Simulation summary

r²SCAN run on Fe4NiPt (space group Pmmm) finished: avg. Im ε_inter for λ from 800 to 2500 nm = 29